When BaSrPrNbO6 [No. 4] is calculated with r2SCAN+rVV10, the formation energy is -3.32 eV/atom. When delafossite copper(I) ferrite [No. 166] is calculated with r2SCAN+U+rVV10, the formation energy is -1.27 eV/atom. Measurements on CuFeO2 (R-3m) find a formation enthalpy of -127.3 kcal/mol (single crystal, 298 K). When Ni2ZnSi [Fm-3m] is calculated with r²SCAN, the formation energy is -0.37 eV/atom. We ran r2SCAN+rVV10 on CuSnF6 [P-1] and found that its formation energy is -2.41 eV/atom. We ran r²SCAN on Sc6Ni2In [Immm] and found that its formation energy is -0.39 eV/atom. We ran r²SCAN on Sc3Ti4N8 [No. 12] and found that its formation energy is -1.84 eV/atom. We ran r²SCAN on Ba4O3H2 [No. 64] and found that its formation energy is -2.02 eV/atom. We ran r²SCAN on Ag2B2SeS3 [No. 5] and found that its formation energy is -0.28 eV/atom. We ran r²SCAN on Na3SrMnN3 [R-3] and found that its formation energy is -0.37 eV/atom. We ran r²SCAN on RaRu2Ge2 [No. 70] and found that its formation energy is -0.46 eV/atom. When Ho3ScO6 [No. 206] (ISPIN = 1) is calculated with r²SCAN, the formation energy is -3.90 eV/atom. When Y2CuGe3 [No. 69] is calculated with r2SCAN+rVV10, the formation energy is -0.76 eV/atom. When Ti2Ga3 [No. 83] is calculated with r²SCAN, the formation energy is -0.51 eV/atom. We ran r²SCAN on Gd2Pd2In [P4/mbm] and found that its formation energy is -0.87 eV/atom. We ran r2SCAN+D4 on tetradymite (Bi2Te2S) and found that its formation energy is -0.34 eV/atom. When BaGdCuSe3 [No. 63] is calculated with r2SCAN+rVV10, the formation energy is -1.84 eV/atom. When KCuTe2 [No. 138] is calculated with r2SCAN+rVV10, the formation energy is -0.48 eV/atom. When MgTa7W8 [No. 215] (ISPIN = 1) is calculated with r²SCAN, the formation energy is 0.04 eV/atom. We ran r²SCAN on HfWSi [P-62m] and found that its formation energy is -0.54 eV/atom. When HoPtIn [P-62m] is calculated with r²SCAN, the formation energy is -1.14 eV/atom. We ran r2SCAN+rVV10 on PbLaCuS3 [No. 62] and found that its formation energy is -1.36 eV/atom. We ran HSE on Sr2Ca2Bi2O [I4/mmm] and found that its formation energy is -1.66 eV/atom. We ran r2SCAN+U on zinc metavanadate [No. 60] and found that its formation energy is -2.20 eV/atom. We ran r²SCAN on ZrTaN [No. 129] and found that its formation energy is -1.30 eV/atom.